Simulation summary

Calculations on Sr₂Bi₃FeO₁₂ (space group P-31m, trigonal) with DFT-r2SCAN yield an energy gain of the FM state over the most stable alternative spin configuration of -2 meV per magnetic atom.

Calculations on Mo₇Si₁₅BAsO₄₈ (space group P1, triclinic) with r²SCAN+U (remark: the magnetic order is undecided) yield an energy gain of the FM state over the most stable alternative spin configuration of -2 meV per magnetic atom.

Calculations on Ca5V3O13 (space group P63/m) with r²SCAN+U yield an energy gain of the FM state over the most stable alternative spin configuration of -11.9 meV per magnetic atom.

With r²SCAN+U+rVV10, we obtain for PbFe7(SO4)8(OH)7·H2O (space group P1) an energy gain of the FM state over the most stable alternative spin configuration of -59 meV per magnetic atom.

Calculations on CuHf₃V₈O₂₄ (space group P-1, triclinic) with DFT-HSE06 yield an energy gain of the FM state over the most stable alternative spin configuration of -12 meV per magnetic atom.

With r²SCAN+U, we obtain for cubic perovskite BaFeO₃ an energy gain of the FM state over the most stable alternative spin configuration of 76.5 meV per magnetic atom.

With r²SCAN+U, we obtain for La₁₂Mo₁₁O₃₆ (space group P-1, triclinic) an energy gain of the FM state over the most stable alternative spin configuration of -75 meV per magnetic atom.

With DFT-r2SCAN, we obtain for Dy₅Mo(BO₃)₆ (space group P-3, trigonal) (remark: 4f moments left out) an energy gain of the FM state over the most stable alternative spin configuration of -3 meV per magnetic atom.